Calculated properties

At the r2SCANh level, Mo3Se4Te2 (P3m1) (at 3 GPa) shows a calculated electronic band gap of 0.97 eV.
According to r2SCAN+rVV10, tetragonal Nb5Te2 (I4/mmm) has a density of states N(E) averaged over approximately EF ± 0.2 eV of 0.798 states/eV per atom.
At the HSE06 level, rhombohedral MgCrH6 (R-3) shows a net magnetization of 0.30 μ_B/atom.
According to LDA, hexagonal NbAg2 (P6/mmm) has a density of states N(E) averaged over approximately EF ± 0.2 eV of 0.280 states/eV per atom and a Fermi velocity averaged over the Fermi surface of 5.759 10⁵ m/s.